Calculated properties

An O atom (bonded to 1 In and 2 Ga; 2.94 Å from the defect) at an O vacancy holding one H (charge -1; as H on metal; the missing O was bonded to 3 In; nearest metals In at 1.8 Å, In at 2.3 Å, In at 2.5 Å, Zn at 2.9 Å and Ga at 3.0 Å) in amorphous In-Ga-Zn oxide (In:Ga:Zn = 2:3:1) was studied in DFT-r2SCAN (remark: not checked against measurements; a learned potential made the glass; metals trap two of the electrons, and in HSE06 such forms are almost never as stable as charge +1; without the cell's charged background, about 0.2 eV higher per unit of positive charge; with the core hole its sign may differ), where its initial-state oxygen 1s core-electron binding energy minus its mean value in the film without defects equals 0.23 eV and its initial-state O 1s core-level binding energy shift relative to the same atom in the defect-free structure equals 0.37 eV.